DFT results

When SrSnSb (space group R3) is calculated with PET-OMAD-S (machine-learned potential) (remark: without LO-TO splitting), the highest-frequency Γ mode without LO–TO splitting is 170 cm-1.
We ran r2SCAN on hcp elemental silver (space group P6_3/mmc, No. 194) (initially HCP) and found that its B_0 is 107 GPa. As measured, Ag (Fm-3m) has a bulk modulus of 103 GPa (isotropic).
We ran PBEsol on Na2ClF (space group P4/mmm) and found that its conduction-band effective mass is 0.47 m_0.
We ran revTPSS on monoclinic indium gallium aluminum arsenide InGa3Al2As6 (space group Cm, No. 8) and found that its conduction-band effective mass is 0.07 m_0.
We ran HSE06@PBE on Ge4S2SeTe (space group Pm) (+2% biaxial strain in the (001) plane) and found that its theoretical lowest direct bandgap is 1.270 eV.
We ran r²SCAN+rVV10 on orthorhombic copper(II) telluride and found that its N(E) within ~0.2 eV of E_F is 0.330 states/eV per atom and its mean Fermi speed is 7.637 10⁵ m/s.
We ran PBE on LaLuAl2O6 (space group I-42m) and found that its crystal density is 7.271 g cm⁻³, its ⟨d_NN⟩ is 2.002 Å, its a-axis lattice constant is 5.293 Å, its c is 7.563 Å and its mean bond length between the Lu site and its 4 nearest neighbours is 2.281 Å.
When monoclinic Cd3In2GeO8 (space group Cm, No. 8) is calculated with r2SCAN (remark: doubtful: it includes the strain energy of another functional's geometry), the E_f is -1.5 eV atom⁻¹.
When cubic niobium diselenide (NbSe2) (space group Pa-3, No. 205) (pressure: 3 GPa) is calculated with WC, the N(E) within ~0.4 eV of E_F is 1.034 states/eV per atom.
When orthorhombic SiGe (space group Pmm2, No. 25) (ε_biax = +1.5% in the (001) plane) is calculated with GW (G0W0 from PBE), the theoretical lowest direct bandgap is 0.795 eV.
When tetragonal stannic oxide (SnO2) (space group P4_2/nmc, No. 137) is calculated with r2SCAN, the lowest ω_opt(Γ) (< 0 if imaginary) is -52.93 cm-1, the mean clamped-ion dielectric constant is 4.748 and the static refractive index n(0) averaged over directions is 2.179. When SnO2 (cassiterite, P42/mnm) is measured, the refractive index is 1.9968 (at 589 nm, anisotropic crystal). When SnO2 (rutile, P42/mnm) is measured, the electronic permittivity is 3.9.
We ran PET-OMat-S (machine-learned potential) on rhombohedral ruthenium cobalt silicide RuCoSi4 (space group R-3m, No. 166) (pressure: 7.5 GPa) and found that its mean atomic volume is 13 Å³ per atom.
We ran r2SCAN on tetragonal BTO (space group P4mm, No. 99) and found that its theoretical lowest direct bandgap is 2.701 eV. Experiment gives it a smallest direct gap of 3.13 eV (tetragonal, single crystal, 298 K, from k^2 extrapolation, optical absorption edge).
When rhombohedral lanthanum bismuth iron oxide LaBiFe2O6 (space group R3, No. 146) ((11-20)-plane biaxial strain: -4.5%, cell clamped out of plane) is calculated with PBE (remark: doubtful), the orientationally averaged effective hole mass (harmonic average) is 1.798 m_0.
When rhombohedral HgZnSeTe (space group R3m, No. 160) is calculated with PET-MAD-S 1.6 (machine-learned potential), the lowest ω_opt(Γ) (< 0 if imaginary) is 30.22 cm-1.
We ran LDA on tetragonal lanthanum aluminum ruthenium selenide La2AlRuSe6 (space group P4/mmm, No. 123) and found that its net magnetic moment μ is 0.1 μB/atom.